Simulation summary

Within r2SCAN, decohesion between adjacent (111) planes in PbS (space group Fm3̄m) (cut between atomic planes 1.73 Å apart, with Pb outermost on one side and S on the other) is found to have a rigid-body separation energy E_sep at a crack opening of 1.05 Å of 1.209 J/m2, a rigid-body separation energy E_sep at a crack opening of 1.4 Å of 1.727 J/m2, a rigid-body separation energy E_sep at a crack opening of 1.9 Å of 2.232 J/m2, a rigid-body separation energy E_sep at a crack opening of 2.6 Å of 2.584 J/m2 and a rigid-body separation energy E_sep at a crack opening of 3.6 Å of 2.782 J/m2.

Within rev-vdW-DF2, the reaction cyclo[C(CH₃)(SiI)CHCHCHCH]* → cyclo[C(CH₃)(Si)CHCHCHCH]* + I* on Si-terminated ZrSi₂(021) (axes c < a < b) (remark: this method missed its lab check) is found to have a forward barrier E_a,fwd, referenced to the adsorbed reactant of 0.22 eV.